Calculated properties

Calculations on RhCo (R-3m) (at 12 GPa) with r²SCAN yield a net spin moment of 1.35 Bohr magnetons per atom.